Q: What does r2SCAN on HSE06 geometries give for the Al_Ga–Li_Ga pair in beta-Ga₂O₃ (charge 0, spin 1, on the Ga site with 4 O at a mean 1.84 Å and the Ga site with 6 O at a mean 2.00 Å, about C1 symmetry, nucleus: Li with 4 O at 1.84 to 1.98 Å, part of the defect, 1.96 Å from the atom with the most spin)?
A: The isotropic ⁷Li hyperfine coupling a is -2.94 MHz, the axial ⁷Li hyperfine coupling b (A∥ = a + 2b) is -0.94 MHz, the quadrupole coupling eQVzz/h of ⁷Li is 0.25 MHz and the net spin on the atom (in its Voronoi cell) is -0.009 electrons.